Within r2SCAN+rVV10, SbAlSe3 (space group P3m1, no. 156) (remark: doubtful: it includes the strain energy of another functional's geometry) is found to have an E_form of -0.56 eV/atom.
Within DFT (PBEsol), a 2D sheet of ordered SnPtSe2.5S1.5 (remark: doubtful: it includes the strain energy of another functional's geometry) is found to have an E_form of -0.37 eV/atom.
Mg2CdHg3S6 (magnesium cadmium mercury sulfide) (space group Cm, no. 8) was studied in PET-OMAD-S (machine-learned potential), where its E_form equals -0.67 eV/atom.
the Ag-Cu-Zn compound AgCuZn3 (space group P3m1, no. 156) was studied in PET-OMAD-S (machine-learned potential), where its E_form equals 0.01 eV/atom.
Ta3Pb3SeS5 (space group P31m, no. 157) was studied in DFT (PBE), where its E_form equals -0.89 eV/atom.
rhombohedral Bi2Se3 (space group R-3m, no. 166) was studied in SevenNet-l3i5+D3(BJ) (machine-learned potential), where its E_form equals -0.41 eV/atom. In experiments on it, the formation enthalpy is -33.9 kcal/mol, or -0.294 eV/atom (298 K, free-energy function of solid estimated, Knudsen effusion).
Within DFT (PBE), CaSn3Se4 (space group Pm-3m) is found to have an E_form of -0.84 eV/atom.
Within DFT (PBEsol), CoMoGe2 (cobalt molybdenum germanide) (space group P2_1, no. 4) is found to have an E_form of -0.17 eV/atom.